Computed values

Compound; Symmetry; Functional; Result; experiment
cubic ordered Hg0.25Zn0.75Se; P-43m, No. 215; DFT (r2SCAN); lowest optical phonon at the zone centre (negative if imaginary) 37.77 cm⁻¹; -
chalcopyrite silver gallium selenide; -; DFT-PBEsol; energy of formation -0.4 eV/atom; formation enthalpy = -239.4 kJ/mol (298 K, EMF)